Simulation summary

r2SCAN gives Mn$_{2}$Pt$_{4}$Zn$_{3}$ (space group C2/m, #12) a mean Bader basin volume (Mn) of 10.2 Å³, a mean Bader basin volume (Pt) of 19.0 Å³ and a mean Bader basin volume (Zn) of 11.2 Å³.

r2SCAN predicts that Y$_{2}$ZnAl$_{2}$ (space group P4/mbm, #127) has a mean Bader basin volume (Y) of 18.0 Å³, a mean Bader basin volume (Zn) of 27.4 Å³ and a mean Bader basin volume (Al) of 23.9 Å³.

r2SCAN+U predicts that Na$_{3}$Ti$_{2}$VO$_{6}$ (space group P$\bar{1}$, #2) has a mean Bader basin volume (Na) of 7.6 Å³, a mean Bader basin volume (Ti) of 7.7 Å³, a mean Bader basin volume (V) of 9.5 Å³ and a mean Bader basin volume (O) of 13.6 Å³.

r2SCAN gives Mn$_{2}$PtGe (space group P4/mmm, #123) a mean Bader basin volume (Mn) of 11.0 Å³, a mean Bader basin volume (Pt) of 20.7 Å³ and a mean Bader basin volume (Ge) of 16.3 Å³.

r2SCAN predicts that EuFeOSe (space group P4/nmm) has a mean Bader basin volume (Eu) of 17.0 Å³, a mean Bader basin volume (Fe) of 13.6 Å³, a mean Bader basin volume (O) of 13.0 Å³ and a mean Bader basin volume (Se) of 27.6 Å³.

r2SCAN gives NaTi2N3 (space group Cmcm) a mean Bader basin volume (Na) of 8.0 Å³, a mean Bader basin volume (Ti) of 8.2 Å³ and a mean Bader basin volume (N) of 16.3 Å³.

r2SCAN gives BaMgRhIn2 (space group P4/mmm) a mean Bader basin volume (Ba) of 30.6 Å³, a mean Bader basin volume (Mg) of 10.9 Å³, a mean Bader basin volume (Rh) of 33.8 Å³ and a mean Bader basin volume (In) of 30.5 Å³.

r2SCAN gives Ti$_{3}$Ni$_{2}$In$_{3}$ (space group P$\bar{6}$2m, #189) a mean Bader basin volume (Ti) of 11.4 Å³, a mean Bader basin volume (Ni) of 17.2 Å³ and a mean Bader basin volume (In) of 21.7 Å³.

r2SCAN predicts that Sr$_{3}$PtGa$_{2}$ (space group Pnma, #62) has a mean Bader basin volume (Sr) of 23.4 Å³, a mean Bader basin volume (Pt) of 34.5 Å³ and a mean Bader basin volume (Ga) of 39.4 Å³.

r2SCAN gives Pd$_{8}$Zn$_{2}$Se (space group P4/mmm, #123) a mean Bader basin volume (Pd) of 16.1 Å³, a mean Bader basin volume (Zn) of 11.3 Å³ and a mean Bader basin volume (Se) of 16.4 Å³.

r2SCAN predicts that ordered Mg$_{0.5}$Zn$_{0.5}$Au$_{7}$ (space group P4/mmm, #123) has a mean Bader basin volume (Mg) of 5.5 Å³, a mean Bader basin volume (Au) of 18.5 Å³ and a mean Bader basin volume (Zn) of 11.5 Å³.

r2SCAN predicts that Rb$_{2}$AgBrF$_{8}$ (space group Immm, #71) has a mean Bader basin volume (Rb) of 24.8 Å³, a mean Bader basin volume (Ag) of 13.5 Å³, a mean Bader basin volume (Br) of 18.7 Å³ and a mean Bader basin volume (F) of 14.7 Å³.

r2SCAN predicts that Rb$_{6}$PaO$_{6}$ (space group R$\bar{3}$, #148) has a mean Bader basin volume (Rb) of 26.7 Å³, a mean Bader basin volume (Pa) of 15.9 Å³ and a mean Bader basin volume (O) of 17.7 Å³.

r2SCAN+U predicts that CaCr$_{2}$(P$_{2}$O$_{7}$)$_{2}$ (space group P1, #1) has a mean Bader basin volume (Ca) of 12.2 Å³, a mean Bader basin volume (Cr) of 7.8 Å³, a mean Bader basin volume (P) of 2.7 Å³ and a mean Bader basin volume (O) of 14.6 Å³.

r2SCAN predicts that La4PdGe2 (space group I-42d) has a mean Bader basin volume (La) of 25.0 Å³, a mean Bader basin volume (Pd) of 33.6 Å³ and a mean Bader basin volume (Ge) of 34.5 Å³.

r2SCAN gives K$_{3}$Zn$_{2}$F$_{9}$ (space group P$\bar{3}$m1, #164) a mean Bader basin volume (K) of 18.1 Å³, a mean Bader basin volume (Zn) of 7.3 Å³ and a mean Bader basin volume (F) of 14.4 Å³.

r2SCAN gives ordered Hf$_{0.75}$Zr$_{0.25}$C (space group Pm$\bar{3}$m, #221) a mean Bader basin volume (Hf) of 11.2 Å³, a mean Bader basin volume (Zr) of 11.2 Å³ and a mean Bader basin volume (C) of 14.1 Å³.

r2SCAN gives Na3Y2MnS6 (space group C2/m) a mean Bader basin volume (Na) of 9.3 Å³, a mean Bader basin volume (Y) of 14.2 Å³, a mean Bader basin volume (Mn) of 10.8 Å³ and a mean Bader basin volume (S) of 31.6 Å³.

r2SCAN gives LiEu$_{2}$IrO$_{6}$ (space group P2$_{1}$/c, #14) a mean Bader basin volume (Li) of 2.9 Å³, a mean Bader basin volume (Eu) of 15.0 Å³, a mean Bader basin volume (Ir) of 10.6 Å³ and a mean Bader basin volume (O) of 12.4 Å³.

r2SCAN predicts that Y$_{2}$Pd$_{2}$Cu (space group Immm, #71) has a mean Bader basin volume (Y) of 16.2 Å³, a mean Bader basin volume (Pd) of 24.8 Å³ and a mean Bader basin volume (Cu) of 18.7 Å³.

r2SCAN+rVV10 predicts that C$_{8}$H$_{8}$N$_{6}$O$_{12}$ (space group P$\bar{1}$, #2) has a mean Bader basin volume (C) of 6.7 Å³, a mean Bader basin volume (H) of 6.0 Å³, a mean Bader basin volume (O) of 15.9 Å³ and a mean Bader basin volume (N) of 8.2 Å³.

r2SCAN+U predicts that Cs₂F₁₂Mo₃Rb (space group R-3m) has a mean Bader basin volume (Cs) of 39.5 Å³, a mean Bader basin volume (Rb) of 25.1 Å³, a mean Bader basin volume (Mo) of 13.0 Å³ and a mean Bader basin volume (F) of 16.4 Å³.

r2SCAN predicts that Pd7ZnSb2As2 (space group I4/mmm) has a mean Bader basin volume (Pd) of 17.7 Å³, a mean Bader basin volume (Zn) of 11.5 Å³, a mean Bader basin volume (Sb) of 24.4 Å³ and a mean Bader basin volume (As) of 20.5 Å³.

r2SCAN gives Nb$_{6}$Mo$_{3}$Mn (space group P2$_{1}$/m, #11) a mean Bader basin volume (Nb) of 16.1 Å³, a mean Bader basin volume (Mo) of 18.5 Å³ and a mean Bader basin volume (Mn) of 15.5 Å³.

r2SCAN gives La$_{2}$Pt$_{4}$Zn$_{3}$Ga (space group P$\bar{4}$m2, #115) a mean Bader basin volume (La) of 21.2 Å³, a mean Bader basin volume (Pt) of 24.0 Å³, a mean Bader basin volume (Zn) of 13.2 Å³ and a mean Bader basin volume (Ga) of 14.7 Å³.

r2SCAN gives La$_{2}$ScCrS$_{6}$ (space group P2$_{1}$/c, #14) a mean Bader basin volume (La) of 20.5 Å³, a mean Bader basin volume (Sc) of 9.9 Å³, a mean Bader basin volume (Cr) of 9.7 Å³ and a mean Bader basin volume (S) of 26.0 Å³.

r2SCAN+rVV10 predicts that Ba8AuBi5 (space group I-4) has a mean Bader basin volume (Ba) of 31.4 Å³, a mean Bader basin volume (Au) of 47.2 Å³ and a mean Bader basin volume (Bi) of 57.3 Å³.

r2SCAN predicts that Ag$_{4}$ZnIn (space group C2/m, #12) has a mean Bader basin volume (Ag) of 18.1 Å³, a mean Bader basin volume (Zn) of 14.3 Å³ and a mean Bader basin volume (In) of 18.7 Å³.

r2SCAN gives MgAu$_{3}$ (space group P6$_{3}$/mmc, #194) a mean Bader basin volume (Mg) of 5.6 Å³ and a mean Bader basin volume (Au) of 21.2 Å³.

r2SCAN gives Mg$_{2}$Au (space group P$\bar{6}$2m, #189) a mean Bader basin volume (Mg) of 7.0 Å³ and a mean Bader basin volume (Au) of 44.7 Å³.

r2SCAN gives HfZrCu$_{4}$Al$_{2}$ (space group P$\bar{6}$m2, #187) a mean Bader basin volume (Hf) of 14.3 Å³, a mean Bader basin volume (Zr) of 14.3 Å³, a mean Bader basin volume (Cu) of 17.9 Å³ and a mean Bader basin volume (Al) of 10.2 Å³.

r2SCAN predicts that Nb$_{7}$Co$_{6}$ mu phase has a mean Bader basin volume (Nb) of 15.1 Å³ and a mean Bader basin volume (Co) of 13.5 Å³.